First-principles data

Q: What does transition-state theory on r2SCAN+rVV10 give for the etch step (*Si)(*SiH)2SiF + H2O(g) → (*Si)(*SiH)SiF(OH) + *SiH2 (H2O breaking the Si-Si chain bond) on (110)-oriented silicon in which every top surface atom carries one H atom (1.25 nm² slab model) (remark: this method missed its lab check on barriers)?
A: The log10 of the forward rate per vacant site (s⁻¹) from the gas at a reactant partial pressure of 1 Torr and 25 °C is -23.0, the log10 of the forward rate per vacant site (s⁻¹) from the gas at a reactant partial pressure of 1 Torr and 250 °C is -12.1, the log10 of the forward rate per vacant site (s⁻¹) from the gas at a reactant partial pressure of 1 Torr and 600 °C is -6.2, the log₁₀[k(25 °C)/s⁻¹] for reaction from the adsorbed complex is -17.5 and the log₁₀[k(250 °C)/s⁻¹] for reaction from the adsorbed complex is -5.5.